rhombohedral SrNi4O8 in R-3m by HSE → magnetic moment 0.2 Bohr magnetons per atom